r2SCAN+rVV10 gives Li2HgO2 in I4/mmm an electron effective mass of 0.44 electron masses.